Computed values

PBEsol gives barium thioaluminate [I422] an incompressibility of 37 GPa.